With PBEsol, we obtain for NbSiP [P4/nmm] (+4.5% shear strain between [001] and [110]) (remark: without LO-TO splitting) a top zone-centre optical mode of 473 cm-1.

With PBEsol, we obtain for Ru4NiPt3P4 [P-43m] a calculated band gap of 0.0 eV.

Calculations on Pt5NiSi3 [Amm2] with r2SCAN yield a volumetric mass density of 14.72 g/cm3, a mean nearest-neighbour distance of 2.386 Å, a lattice parameter a of 3.581 Å, a unit-cell edge length b of 11.19 Å, a c-axis length of 6.297 Å and an average nearest-neighbor distance at the 12-coordinate Ni site of 2.632 Å.

Calculations on BaRh3Ga2 [P6/mmm] with PBEsol yield a ρλ perpendicular to the c-axis of 22.45 10⁻¹⁶ Ω m², a ρ0λ along c of 6.936 10⁻¹⁶ Ω m², an isotropic Poisson ratio (VRH) of 0.293, a longitudinal sound velocity vl (polycrystalline) of 4.856 km s⁻¹, a transverse sound velocity vt of the polycrystalline aggregate of 2.628 km s⁻¹ and a Debye temperature ΘD from the average sound velocity of 333.8 K.